First-principles data

1. Ta/N co-substituted tetragonal Hf0.5Zr0.5O2 of space group P42/nmc, with Ta on 3.12% of cation sites and N on 1.56% of anion sites, no applied stress, one SQS realization with cell contents Zr16Hf15TaO63N: r2SCAN (remark: the same calculation in r2SCAN+rVV10 missed its lab check) relative energy with respect to the ferroelectric Pca2_1 phase 54.6 meV per formula unit
2. monoclinic (P21/c) HfO2 with Gd on 3.12% of the cation sites and Ta on 3.12% of the cation sites, stress-free, one quasi-random Hf30GdTaO64 cell: HSE06 on r2SCAN+rVV10 geometries (remark: not checked against measurements) relative energy with respect to the ferroelectric Pca2_1 phase -63.7 meV per formula unit
3. antipolar Pbca ZrO2 with a cation-site Y fraction of 6.25% and O-site vacancy fractions of 1.56% compensating plus 3.12% uncompensated, no applied stress, one SQS realization with cell contents Zr30Y2O61: HSE06 on r2SCAN+rVV10 geometries (remark: not checked against measurements) relative energy with respect to the ferroelectric Pca2_1 phase -0.3 meV per formula unit
4. antipolar orthorhombic (Pbca) ZrO2 with La on 3.12% of the cation sites, Y on 3.12% of the cation sites and compensating vacancies on 1.56% of the O sites, stress-free, one quasi-random Zr30LaYO63 cell: LDA (remark: not checked against measurements) relative energy with respect to the ferroelectric Pca2_1 phase -11.2 meV per formula unit
5. antipolar orthorhombic ZrO2 (space group Pbca) with substitutional germanium at 6.25% of cation sites and charge-uncompensated vacancies at 1.56% of O sites, no applied stress, one SQS realization with cell contents Zr30Ge2O63: r2SCAN (remark: not checked against measurements) relative energy with respect to the ferroelectric Pca2_1 phase 0.8 meV per formula unit
6. (Sc, Nb) co-doped monoclinic ZrO2 (P21/c) with 12.5% Sc and 12.5% Nb on the cation sites, no applied stress, one SQS realization with cell contents Zr24Sc4Nb4O64: r2SCAN+rVV10 (remark: not checked against measurements) relative energy with respect to the ferroelectric Pca2_1 phase -34.9 meV per formula unit
7. charge-compensated Zn-doped tetragonal Hf0.5Zr0.5O2 (P42/nmc) with Zn on 9.38% of cation sites and vacancies on 4.69% of O sites, no applied stress, one SQS realization with cell contents Zr15Hf14Zn3O61: HSE06 on r2SCAN+rVV10 geometries (remark: the same calculation in r2SCAN+rVV10 missed its lab check; the tetragonal cell is distorted, and is tetragonal only on average) relative energy with respect to the ferroelectric Pca2_1 phase -36.6 meV per formula unit
8. tetragonal (P42/nmc) HfO2 co-doped with La on 6.25% and Sc on 6.25% of the cation sites, with compensating vacancies on 3.12% of the O sites, no applied stress, one SQS realization with cell contents Hf28La2Sc2O62: LDA (remark: the same calculation in r2SCAN+rVV10 missed its lab check; the tetragonal cell is distorted, and is tetragonal only on average) relative energy with respect to the ferroelectric Pca2_1 phase -19.7 meV per formula unit
9. non-polar orthorhombic (Pbcn) HfO2 with Si on 6.25% of the cation sites, with the dopants filling adjacent cation planes in turn, normal to the polar phase's c axis, Hf30Si2O64 periodic cell, no epitaxial constraint, relaxed lattice: r2SCAN+rVV10 (remark: not checked against measurements) relative energy with respect to the ferroelectric Pca2_1 phase 37.0 meV per formula unit
10. cerium-doped Hf0.5Zr0.5O2, antipolar orthorhombic phase (Pbca), dopant concentration 18.8% of cation sites, no applied stress, one SQS realization with cell contents Hf13Zr13Ce6O64: r2SCAN (remark: not checked against measurements) relative energy with respect to the ferroelectric Pca2_1 phase -0.7 meV per formula unit
11. Y,Gd-codoped m-ZrO2 (P21/c), 6.25% Y and 6.25% Gd per cation site, compensating V_O on 3.12% of O sites, no applied stress, one SQS realization with cell contents Zr28Y2Gd2O62: r2SCAN+rVV10 (remark: not checked against measurements; a more distorted form of the stress-free polar phase is lower) relative energy with respect to the ferroelectric Pca2_1 phase -27.9 meV per formula unit
12. monoclinic (P21/c) ZrO2 with Y on 6.25% of cation sites and F on 3.12% of anion sites, no applied stress, one SQS realization with cell contents Zr30Y2O62F2: PBEsol (remark: not checked against measurements) relative energy with respect to the ferroelectric Pca2_1 phase -44.7 meV per formula unit
13. HfO2 + 9.38 at.% Zn (cation basis), orthorhombic Pbca, antipolar, with 4.69% of O sites empty to balance the dopant charge, no applied stress, one SQS realization with cell contents Hf29Zn3O61: r2SCAN (remark: not checked against measurements) relative energy with respect to the ferroelectric Pca2_1 phase -8.8 meV per formula unit
14. charge-compensated Ni-doped tetragonal Hf0.5Zr0.5O2 (P42/nmc) with Ni on 6.25% of cation sites and vacancies on 3.12% of O sites, no applied stress, one SQS realization with cell contents Hf15Zr15Ni2O62: HSE06 on r2SCAN+rVV10 geometries (remark: the same calculation in r2SCAN+rVV10 missed its lab check) relative energy with respect to the ferroelectric Pca2_1 phase 6.8 meV per formula unit
15. Pbcn-phase ZrO2 with Sn substituting 18.8% of the cations, no applied stress, one SQS realization with cell contents Zr26Sn6O64: r2SCAN (remark: not checked against measurements) relative energy with respect to the ferroelectric Pca2_1 phase 0.6 meV per formula unit
16. (Gd, Ta) co-doped monoclinic ZrO2 (P21/c) with 6.25% Gd and 6.25% Ta on the cation sites, no applied stress, one SQS realization with cell contents Zr28Gd2Ta2O64: r2SCAN+rVV10 (remark: not checked against measurements) relative energy with respect to the ferroelectric Pca2_1 phase -25.8 meV per formula unit
17. monoclinic HfO2, space group P21/c, doped with iron (12.5% of cation sites) and containing 3.12% compensating oxygen vacancies, no applied stress, one SQS realization with cell contents Hf28Fe4O62: HSE06 on r2SCAN+rVV10 geometries (remark: not checked against measurements) relative energy with respect to the ferroelectric Pca2_1 phase -67.5 meV per formula unit
18. non-polar Pbcn phase of Hf0.5Zr0.5O2 with 6.25% of the cations replaced by Gd and 6.25% by Ta, no applied stress, one SQS realization with cell contents Hf14Zr14Gd2Ta2O64: r2SCAN+rVV10 (remark: not checked against measurements) relative energy with respect to the ferroelectric Pca2_1 phase 79.2 meV per formula unit
19. monoclinic HfO2 in P21/c symmetry with an Zr fraction of 75% on the cation sites, dopants occupying neighbouring cation planes in turn, the planes normal to c of the polar phase, Zr24Hf8O64 periodic cell, no epitaxial constraint, relaxed lattice: r2SCAN (remark: not checked against measurements) relative energy with respect to the ferroelectric Pca2_1 phase -52.9 meV per formula unit
20. Y,Sc-codoped m-Hf0.5Zr0.5O2 (P21/c), 3.12% Y and 3.12% Sc per cation site, compensating V_O on 1.56% of O sites, no applied stress, one SQS realization with cell contents Hf15Zr15YScO63: PBEsol (remark: not checked against measurements) relative energy with respect to the ferroelectric Pca2_1 phase -50.3 meV per formula unit
21. vacancy-compensated antipolar Pbca-Hf0.5Zr0.5O2 (6.25 cation% La, 3.12 cation% Si, 1.56% of O sites vacant), no applied stress, one SQS realization with cell contents Zr15Hf14La2SiO63: LDA (remark: not checked against measurements) relative energy with respect to the ferroelectric Pca2_1 phase -6.2 meV per formula unit
22. ZrO2 + 6.25 at.% Cd (cation basis), orthorhombic Pbca, antipolar, with 3.12% of O sites empty to balance the dopant charge, no applied stress, one SQS realization with cell contents Zr30Cd2O62: HSE06 on r2SCAN+rVV10 geometries (remark: not checked against measurements) relative energy with respect to the ferroelectric Pca2_1 phase -10.5 meV per formula unit
23. charge-compensated Fe-doped tetragonal Hf0.5Zr0.5O2 (P42/nmc) with Fe on 12.5% of cation sites and vacancies on 3.12% of O sites, no applied stress, one SQS realization with cell contents Hf14Zr14Fe4O62: HSE06 on r2SCAN+rVV10 geometries (remark: the same calculation in r2SCAN+rVV10 missed its lab check; the tetragonal cell is distorted, and is tetragonal only on average) relative energy with respect to the ferroelectric Pca2_1 phase -13.7 meV per formula unit
24. La,Ce-codoped m-HfO2 (P21/c), 6.25% La and 3.12% Ce per cation site, compensating V_O on 1.56% of O sites, no applied stress, one SQS realization with cell contents Hf29La2CeO63: LDA (remark: not checked against measurements) relative energy with respect to the ferroelectric Pca2_1 phase -17.2 meV per formula unit